First-principles data

Within r2SCAN meta-GGA, dysprosium tin sulfide (Dy2SnS5) (Pbam) is found to have an electron Fröhlich parameter αe of 0.641, a polaron binding energy for electrons of 22 meV, an effective mass of the electron polaron of 0.27 m_0, a hole–LO-phonon Fröhlich coupling αh of 1.21, an Eb (hole polaron) of 42 meV and a polaronic hole mass of 1.1 m_0.